We ran DFT-r2SCAN on a manganese-on-molybdenum substitution (MnMo) (next to 4 Mo and 4 Nb) in Mo3Nb2Ta in Cmmm, orthorhombic (1 in 12) and found that its density of electronic states g(E) within roughly 0.4 eV on either side of the Fermi level is 0.716 states/eV per atom.
We ran DFT-HSE06 on ZrPd2 in I4/mmm and found that its density of electronic states g(E) within roughly 0.4 eV on either side of the Fermi level is 0.431 states/eV per atom.